WC gives ScIn [P4/mmm] an average DOS within approximately ±0.4 eV of the Fermi level of 0.886 states/eV per atom.

BEEF-vdW gives Pt substituting for Ir (Pt_{Ir}) (site 1 of 2) in W2Ir3Co3 [Amm2] (1 of 12 replaced) an average DOS within approximately ±0.4 eV of the Fermi level of 0.724 states/eV per atom, a spin polarization near EF of -1.95 %, a net magnetic moment of the simulation cell (spin only) of 7.582 Bohr magnetons and a largest single-site spin moment (m_max) of 0.885 Bohr magnetons.

r2SCAN+D3(BJ)-ATM predicts that CaAgGa4 [C2/m] has an average DOS within approximately ±0.4 eV of the Fermi level of 0.320 states/eV per atom.

r2SCAN+SOC gives Nb6VPt [I4/mmm] an average DOS within approximately ±0.4 eV of the Fermi level of 0.885 states/eV per atom.

r²SCAN gives Au substituting for Ta (Au_{Ta}) (14-fold site) in Ta2Se [P4/nmm] (1 of 16 replaced) an average DOS within approximately ±0.4 eV of the Fermi level of 0.566 states/eV per atom.

r²SCAN gives Ag substituting for Ni in BaNiGa2 [Cmcm] (1 in 8) an average DOS within approximately ±0.4 eV of the Fermi level of 0.528 states/eV per atom.

GGA-PBEsol gives Fe substituting for Si (Fe_{Si}) in L12 trinickel silicide (1 of 8 replaced) an average DOS within approximately ±0.4 eV of the Fermi level of 0.710 states/eV per atom, a spin polarization near EF of -12.68 %, a net magnetic moment of the simulation cell (spin only) of 6.209 Bohr magnetons and a largest single-site spin moment (m_max) of 3.015 Bohr magnetons.

SCAN gives BaAgAlGe2 [I-4m2] an average DOS within approximately ±0.4 eV of the Fermi level of 0.328 states/eV per atom.

r²SCAN predicts that Ga substituting for Ir (Ga_{Ir}) (site 1 of 2) in NbIr [Pmma] (1 of 12 replaced) (remark: doubtful: the average over energy may be far from the value at the Fermi level itself, and can even change the other way) has an average DOS within approximately ±0.4 eV of the Fermi level of 0.766 states/eV per atom.

AM05 predicts that Ag substituting for Zn (Ag_{Zn}) (next to 4 Al and 8 Zn) in Zn3Al [P4/mmm] (1 of 24 replaced) has an average DOS within approximately ±0.4 eV of the Fermi level of 0.295 states/eV per atom.

r2SCAN+D3(BJ)-ATM gives a neutral O interstitial defect (O_{i}) in SrAuP [I-4m2] (cell size N_atoms = 30) an average DOS within approximately ±0.4 eV of the Fermi level of 0.149 states/eV per atom.

LDA gives body-centered cubic gold an average DOS within approximately ±0.4 eV of the Fermi level of 0.279 states/eV per atom.

MS-PBEl predicts that SrRu2BGe2 [P4/mmm] has an average DOS within approximately ±0.4 eV of the Fermi level of 0.373 states/eV per atom.

HSE gives a neutral C vacancy (site 2 of 4) in NbTi5C6 [P2/m] (24-atom cell) an average DOS within approximately ±0.4 eV of the Fermi level of 0.200 states/eV per atom.

r²SCAN predicts that Pt substituting for Ni (Pt_{Ni}) (4-fold site) in AuNi5Te8 [I-4m2] (1 of 10 replaced) has an average DOS within approximately ±0.4 eV of the Fermi level of 0.566 states/eV per atom.

HSE gives Nb substituting for Ir in IrO2 [P42/mnm] (1 in 8) an average DOS within approximately ±0.4 eV of the Fermi level of 0.302 states/eV per atom.

r2SCAN+D3(BJ) predicts that a neutral Y vacancy in YAuSi [P63mc] (24-atom cell) has an average DOS within approximately ±0.4 eV of the Fermi level of 0.390 states/eV per atom.

HSE predicts that orthorhombic CV2 has an average DOS within approximately ±0.4 eV of the Fermi level of 0.361 states/eV per atom.

r²SCAN predicts that Al substituting for Zn (Al_{Zn}) in HfZrZn4 [F-43m] (1 of 16 replaced) has an average DOS within approximately ±0.4 eV of the Fermi level of 0.894 states/eV per atom.

HSE gives CaPtAl [Pnma] an average DOS within approximately ±0.4 eV of the Fermi level of 0.409 states/eV per atom.

GGA-PBEsol gives Lu substituting for Mo in alpha-MoB2 [P6/mmm] (25% Lu) an average DOS within approximately ±0.4 eV of the Fermi level of 0.390 states/eV per atom.

r²SCAN predicts that a neutral Mn-on-Ru antisite defect (Mn_{Ru}) in MnRuIrGe [F-43m] (cell size N_atoms = 32) has an average DOS within approximately ±0.4 eV of the Fermi level of 0.441 states/eV per atom, a spin polarization near EF of 83.64 %, a net magnetic moment of the simulation cell (spin only) of 37.38 Bohr magnetons and a largest single-site spin moment (m_max) of 3.935 Bohr magnetons.

LDA predicts that ZrNbW4 [F-43m] has an average DOS within approximately ±0.4 eV of the Fermi level of 0.643 states/eV per atom.

BEEF-vdW predicts that Pt substituting for Rh (Pt_{Rh}) in TaRh2Zn [I4/mmm] (1 of 16 replaced) has an average DOS within approximately ±0.4 eV of the Fermi level of 0.372 states/eV per atom.

r²SCAN predicts that Al2AsSb [R-3m] has an average DOS within approximately ±0.4 eV of the Fermi level of 0.318 states/eV per atom.

GGA-PBEsol gives Co substituting for Rh (Co_{Rh}) (site 2 of 2) in BaRh2Si2 [P21/c] (12.5% Co-doped) an average DOS within approximately ±0.4 eV of the Fermi level of 0.351 states/eV per atom.

HSE predicts that neutral interstitial Rh (Rh_{i}) in Sr2RhPt3Si4 [P-4m2] (cell size N_atoms = 30) has an average DOS within approximately ±0.4 eV of the Fermi level of 0.367 states/eV per atom.

HSE predicts that a neutral Pd vacancy (V_{Pd}) (site 3 of 7) in Pd13Ag3 [Amm2] (cell size N_atoms = 32) has an average DOS within approximately ±0.4 eV of the Fermi level of 0.890 states/eV per atom.

SOGGA11 predicts that a neutral As-on-Cu antisite defect (As_{Cu}) (site 2 of 2) in Zr2Cu2GeSiAs2 [P-4m2] (cell size N_atoms = 32) has an average DOS within approximately ±0.4 eV of the Fermi level of 0.277 states/eV per atom.

WC predicts that neutral interstitial Mg (Mg_{i}) in Mg2Au [Pnma] (cell size N_atoms = 24) has an average DOS within approximately ±0.4 eV of the Fermi level of 0.301 states/eV per atom.

r2SCAN+D3(BJ) gives In substituting for Pt (In_{Pt}) in 1T-platinum diselenide [P-3m1] (1 of 9 replaced) an average DOS within approximately ±0.4 eV of the Fermi level of 0.209 states/eV per atom.

HSE12s gives W substituting for Sc (W_{Sc}) (next to 3 C) in Sc3GaCN [P-3m1] (1 of 18 replaced) an average DOS within approximately ±0.4 eV of the Fermi level of 0.217 states/eV per atom.